abstraction reaction RhH(CO)4 + O → Rh(CO)4 + OH in the gas phase by PBE0-D3(BJ)//ωB97X-D3(BJ) (remark: the same calculation in ωB97M-V missed its lab check on activation energies; a lower saddle may exist) -> ΔH‡ (298 K, triplet path, vs. separated reactants) -9.3 kJ mol⁻¹
gas-phase abstraction Rh(EtCp)(chd) + Br → Rh(cyclo[C(CHCH3)CHCHCHCH])(chd) + HBr, chd: 1,3-cyclohexadiene by PW6B95-D3(BJ)//ωB97X-D3(BJ) (remark: the same calculation in ωB97M-V missed its lab check on activation energies; the saddle lies below the separated products) -> activation enthalpy at 298 K relative to the separated reactants on the doublet surface -32.3 kJ mol⁻¹
vapor-phase protolysis MoO2F2 + (CH3)2NNH2 -> MoO2(CH3N(CH3)NH)F + HF by r2SCAN-D4//ωB97X-D3(BJ) (remark: the same calculation in ωB97M-V missed its lab check on activation energies; the saddle lies below the separated products) -> activation enthalpy at 298 K relative to the separated reactants on the singlet surface -10.4 kJ mol⁻¹
gas-phase reaction MoCp2 + Si(OH)(OSiH3)3 → MoH(OSi(OSiH3)3)Cp2, second reactant: a molecular model of a lone silanol; surface modeled: silica by ωB97M-V//ωB97X-D3(BJ) (remark: not checked against measurements) -> ΔH‡ (298 K, triplet path, vs. separated reactants) 71.9 kJ mol⁻¹
gas-phase abstraction channel Ru(cymene)(chd) + OH → Ru(cyclo[C(CH(CH2)(CH3))CHCHC(CH3)CHCH])(chd) + H2O, chd: 1,3-cyclohexadiene, cymene: p-cymene by r2SCAN-D4//ωB97X-D3(BJ) (remark: the same calculation in ωB97M-V missed its lab check on activation energies) -> activation enthalpy at 298 K relative to the separated reactants on the doublet surface -31.0 kJ mol⁻¹
the gas-phase protolysis MoH2(EtCp)2 + CH3OH → MoH2(CH3O)(EtCp) + EtCpH, EtCpH: 1-ethylcyclopentadiene by r2SCAN-D4//ωB97X-D3(BJ) (remark: the same calculation in ωB97M-V missed its lab check on activation energies; the saddle lies below the separated products; part of the path wasn't followed, so the barrier may be higher) -> activation enthalpy at 298 K relative to the separated reactants on the singlet surface 120.1 kJ mol⁻¹
gas-phase silylation reaction CuI + Si2Cl6 → Cu(SiCl3) + SiCl3I by CCSD(T)//ωB97X-D3(BJ) (remark: not checked against measurements; the saddle lies below the separated products; its basis overbinds saddles with such heavy atoms, so the barrier is probably too low) -> activation enthalpy at 298 K relative to the separated reactants on the singlet surface -1.7 kJ mol⁻¹
ligand redistribution RuF5(g) + SiCl4(g) → RuClF4(g) + SiCl3F(g) by ωB97M-V//ωB97X-D3(BJ) (remark: not checked against measurements) -> ΔH_act at 298 K (quartet PES, separated reactants as zero) -34.5 kJ mol⁻¹
gas-phase protolysis TiH(CH3)Cp2 + H2 → TiH2Cp2 + CH4 by ωB97M-V//ωB97X-D3(BJ) (remark: this method missed its lab check on activation energies; part of the path wasn't followed, so the barrier may be higher) -> activation enthalpy at 298 K relative to the separated reactants on the singlet surface 43.7 kJ mol⁻¹
gas-phase reaction of Sn(N(CH3)2)4 with CH3OH to form Sn(N(CH3)2)3(CH3O) and HN(CH3)2 by PW6B95-D3(BJ)//ωB97X-D3(BJ) (remark: the same calculation in ωB97M-V missed its lab check on activation energies) -> activation enthalpy at 298 K relative to the separated reactants on the singlet surface -5.6 kJ mol⁻¹
gas-phase protolysis Pt(MeCp)(CH3)3 + (CH3)3CNH2 → Pt((CH3)3CNH)(MeCp)(CH3)2 + CH4 by r2SCAN-D4//ωB97X-D3(BJ) (remark: the same calculation in ωB97M-V missed its lab check on activation energies) -> activation enthalpy at 298 K relative to the separated reactants on the singlet surface 159.9 kJ mol⁻¹
ligand redistribution GeH3CH3(g) + Al(CH3)3(g) → GeH2(CH3)2(g) + AlH(CH3)2(g) by ωB97M-V//ωB97X-D3(BJ) (remark: not checked against measurements) -> activation enthalpy at 298 K relative to the separated reactants on the singlet surface 103.9 kJ mol⁻¹